DFT results

DFT-r2SCAN predicts that Am4 Np1 O10 (I4/mmm, no. 139) has an absorption of a small sphere in water (400 to 700 nm) of 8.6 μm²/μm³ and an absorption of a small sphere in water (700 to 1350 nm) of 21 μm²/μm³.
DFT-r2SCAN gives Ag2 Cu1 F6 Mg1 (P21/c, no. 14) a distance to the next valence band of its spin of 0.36 eV.